Simulation summary

Calculations on the 3rd TS for Si-O cleavage with H2PO4⁻(aq) as the etching species and the Si(OSiH3)F2-OSiH3 cluster standing in for SiO2 (3 further explicit waters, etchant at 1 mol/L, associative path; at this point: H transfer) with B3LYP-D4/C-PCM yield an interatomic distance r(Si-O) for the bond to the departing group of 1.858 Å and an absolute value of the imaginary frequency of 150 cm-1.

Calculations on the second intermediate in the aqueous cleavage of the Si-O bond of SiF3-OSi(NH2)3 (a cluster model of silicon oxynitride) by acid hydrolysis with H3O⁺ (3 further explicit waters, etchant at 1 mol/L, associative path; at this point: adduct) with B3LYP-D4/C-PCM yield an interatomic distance r(Si-O) for the bond to the departing group of 1.674 Å.

Calculations on the second transition state in the aqueous cleavage of the Si-O bond of Si(OSiH3)F2-OSiH3 (a cluster model of SiO2) by HF with acetic acid (3 further explicit waters, etchant at 1 mol/L, its parts already together, associative path; at this point: Si-O breaks and H transfer) with B3LYP-D4/C-PCM yield an interatomic distance r(Si-O) for the bond to the departing group of 2.247 Å and an absolute value of the imaginary frequency of 175 cm-1.

With B3LYP-D4/C-PCM, we obtain for the third transition state in the aqueous cleavage of the Si-O bond of Si(OH)3-OH by HF (2 further explicit waters, etchant at 1 mol/L, associative path; at this point: Si-O breaks) an interatomic distance r(Si-O) for the bond to the departing group of 2.262 Å and an absolute value of the imaginary frequency of 149 cm-1.

Calculations on the fourth intermediate in the aqueous cleavage of the Si-O bond of Si(NHSiH3)2(OH)-OSiH3 (a cluster model of silicon oxynitride) by HF with H3O⁺ (3 further explicit waters, etchant at 1 mol/L, its parts already together, associative path; at this point: adduct) with B3LYP-D4/C-PCM yield an interatomic distance r(Si-O) for the bond to the departing group of 1.882 Å, a new Si–F bond length of 1.703 Å and an angle between the newly formed bond and the leaving-group bond of 85 deg.

Calculations on the first transition state in the aqueous cleavage of the Si-O bond of SiF3-OPO(OH)2 (a cluster model of phosphosilicate glass) by HF with H3O⁺ (3 further explicit waters, etchant at 1 mol/L, its parts already together, associative path; at this point: Si-F forms and H transfer) with B3LYP-D4/C-PCM yield an interatomic distance r(Si-O) for the bond to the departing group of 1.618 Å, an absolute value of the imaginary frequency of 163 cm-1, a Si···F distance for the bond being formed of 2.412 Å and an attack angle relative to the bond to the leaving group of 79 deg.

With B3LYP-D4/C-PCM, we obtain for the first reaction intermediate formed when H2SO4 breaks the Si-O bond of SiF3-OSi(OH)3 (a model cluster for SiO2) in water (3 further explicit waters, etchant at 1 mol/L, its parts already together, associative path; at this point: adduct) an interatomic distance r(Si-O) for the bond to the departing group of 1.631 Å.

Calculations on the second transition state in the aqueous cleavage of the Si-O bond of Si(CH2NH2)(OH)2-OSiH3 (a cluster model of a low-k film or a silane's monolayer) by water (3 further explicit waters, in pure water, associative path; at this point: Si-O breaks) with B3LYP-D4/C-PCM yield an interatomic distance r(Si-O) for the bond to the departing group of 2.270 Å and an absolute value of the imaginary frequency of 174 cm-1.

Calculations on the first transition state in the aqueous cleavage of the Si-O bond of Si(OSiH3)2(OH)-OSiH3 (a cluster model of SiO2) by F⁻ (3 further explicit waters, etchant at 1 mol/L, associative path; at this point: Si-F forms) with B3LYP-D4/C-PCM yield an interatomic distance r(Si-O) for the bond to the departing group of 1.648 Å, an absolute value of the imaginary frequency of 128 cm-1, a Si···F distance for the bond being formed of 2.125 Å and an attack angle relative to the bond to the leaving group of 83 deg.

With B3LYP-D4/C-PCM, we obtain for the second transition state for Si–O bond breaking in SiO2 wet etching by aqueous F⁻ (cluster model Si(OH)3-OSiH3) (2 further explicit waters, etchant at 1 mol/L, associative path; at this point: Si-O breaks) an interatomic distance r(Si-O) for the bond to the departing group of 2.362 Å and an absolute value of the imaginary frequency of 111 cm-1.

With B3LYP-D4/C-PCM, we obtain for the first intermediate in the aqueous cleavage of the Si-O bond of Si-OH at a corner of the cube Si8O12, whose other corners bear H (a cluster model of SiO2) by HF with H3O⁺ (3 further explicit waters, etchant at 1 mol/L, its parts already together, associative path; at this point: adduct) an interatomic distance r(Si-O) for the bond to the departing group of 1.735 Å, a new Si–F bond length of 1.837 Å and an angle between the newly formed bond and the leaving-group bond of 178 deg.

With B3LYP-D4/C-PCM, we obtain for the third intermediate in the aqueous cleavage of the Si-O bond of Si(OH)F2-OSi(OH)3 (a cluster model of SiO2) by acid hydrolysis with H3O⁺ (3 further explicit waters, etchant at 1 mol/L, associative path; at this point: adduct) an interatomic distance r(Si-O) for the bond to the departing group of 1.887 Å.